clean anatase TiO<sub>2</sub>(101) surface, surface Ti atom (bonded to 5 O, and to N of the adsorbate; 0.7 Å below the adsorbate-free surface's top heavy atom) beside intact adsorbed NH3, adsorption density 0.86 nm⁻² by PBEsol ΔSCF on r²SCAN+rVV10 geometries (remark: less sure for a transition metal in a compound) → ΔBE(Ti 2p3/2) vs. the substrate peak 0.03 eV